DFT results

Formula & Case & Theory & Result \\
\hline
Bi(C2H4NO2)2(H2O)3⁺ (aq) & roughly pentagonal bipyramidal, singlet, ligand bound by 2 amine N and 2 carboxyl O; ligand, in any protonation state: glycinate & B3LYP-D4/C-PCM with no outer waters & O-H bond length of the most positive H 0.971 Å; zero-point energy 552.8 kJ/mol; coordination number of Bi 7 \\
[Bi(C2H6NO)(C2H8NO)(H2O)4]³⁺ dissolved in water & distorted pentagonal bipyramidal, singlet, ligand bound by 1 alcohol O, 1 alcohol OH and 1 amine N, protonated at amine N and coordinated alcohol O; ligand, in any protonation state: ethanolamine & B3LYP-D4/C-PCM with no outer waters & O-H bond length of the most positive H 0.972 Å; zero-point energy 787.8 kJ/mol; coordination number of Bi 7 \\
[Ir(CH3N5)(OH)(H2O)4]²⁺ dissolved in water & octahedral, singlet, ligand bound by 1 ring N, protonated at ring N; ligand, in any protonation state: 5-aminotetrazolate & B3LYP-D4/C-PCM with no outer waters & O-H bond length of the most positive H 0.975 Å; zero-point energy 482.9 kJ/mol; coordination number of Ir 6 \\
aqueous [Ni(NH3)2(H2O)4]³⁺ & octahedral, doublet & B3LYP-D4/C-PCM with no outer waters & O-H bond length of the most positive H 0.976 Å; zero-point energy 482.8 kJ/mol; coordination number of Ni 6 \\
aqueous [Sb(H3SiO4)(OH)5]⁻ & octahedral, singlet, ligand bound by 1 O, protonated at O ×3; ligand, in any protonation state: silicate & B3LYP-D4/C-PCM with no outer waters & O-H bond length of the most positive H 0.969 Å; zero-point energy 300.2 kJ/mol; coordination number of Sb 6 \\
Sr(C3H3O4)(H2O)6⁺ (aq) & dodecahedral, singlet, ligand bound by 2 carboxyl O, protonated at carboxyl O; ligand, in any protonation state: malonate & B3LYP-D4/C-PCM with no outer waters & O-H bond length of the most positive H 0.969 Å; zero-point energy 536.1 kJ/mol; coordination number of Sr 8 \\
aqueous [Ru(C2H3O2)2(H2O)4] & octahedral, singlet, ligand bound by 2 carboxyl O; ligand, in any protonation state: acetate & B3LYP-D4/C-PCM with no outer waters & O-H bond length of the most positive H 0.972 Å; zero-point energy 531.5 kJ/mol; coordination number of Ru 6 \\
[TiF2(OH)3(H2O)]²⁻ dissolved in water & doublet state, octahedral geometry & B3LYP-D4/C-PCM with no outer waters & O-H bond length of the most positive H 0.970 Å; zero-point energy 165.3 kJ/mol; coordination number of Ti 6 \\
Mn(C2H7O7P2)(H2O)4⁺ (aq) & octahedral, sextet, ligand bound by 2 phosphoryl O, protonated at alcohol O and phosphoryl O ×3; ligand, in any protonation state: 1-hydroxyethane-1,1-diphosphonate & B3LYP-D4/C-PCM with no outer waters & O-H bond length of the most positive H 0.975 Å; zero-point energy 563.9 kJ/mol; coordination number of Mn 6 \\
[CuBr2(H2O)3]⁰(aq) & five-coordinate square pyramid, doublet state & B3LYP-D4/C-PCM with no outer waters & O-H bond length of the most positive H 0.973 Å; zero-point energy 196.2 kJ/mol; coordination number of Cu 5 \\
aqueous species WO2(C6H5O)(OH)2⁻ & trigonal bipyramidal, singlet, ligand bound by 1 phenolic O; ligand, in any protonation state: phenolate & B3LYP-D4/C-PCM with no outer waters & O-H bond length of the most positive H 0.970 Å; zero-point energy 331.4 kJ/mol; coordination number of W 5 \\
aqueous species Cu(C2H3O2)3(H2O)2⁻ & square pyramidal, doublet, ligand bound by 3 carboxyl O; ligand, in any protonation state: acetate & B3LYP-D4/C-PCM with no outer waters & O-H bond length of the most positive H 0.969 Å; zero-point energy 528.2 kJ/mol; coordination number of Cu 5 \\
[Hf(C7H4O3)(OH)2(H2O)3]⁰(aq) & distorted capped trigonal prismatic, singlet, ligand bound by 1 carboxyl O and 1 phenolic O; ligand, in any protonation state: salicylate & B3LYP-D4/C-PCM with no outer waters & O-H bond length of the most positive H 0.971 Å; zero-point energy 512.8 kJ/mol; coordination number of Hf 7 \\
Au(C2H4NO2)(OH)(H2O)⁺ (aq) & square planar, singlet, ligand bound by 1 amine N and 1 carboxyl O; ligand, in any protonation state: glycinate & B3LYP-D4/C-PCM with no outer waters & O-H bond length of the most positive H 0.977 Å; zero-point energy 291.0 kJ/mol; coordination number of Au 4 \\
[Cd(C6H5O7)(OH)(H2O)]²⁻ dissolved in water & roughly trigonal bipyramidal, singlet, ligand bound by 1 alcohol OH and 2 carboxyl O, protonated at coordinated alcohol O; ligand, in any protonation state: citrate & B3LYP-D4/C-PCM with no outer waters & O-H bond length of the most positive H 0.970 Å; zero-point energy 401.8 kJ/mol; coordination number of Cd 5 \\
[WO3(C6H5O3)(OH)]²⁻ dissolved in water & distorted octahedral, singlet, ligand bound by 1 carbonyl O and 1 phenolic O; ligand, in any protonation state: maltolate & B3LYP-D4/C-PCM with no outer waters & O-H bond length of the most positive H 0.967 Å; zero-point energy 323.3 kJ/mol; coordination number of W 6 \\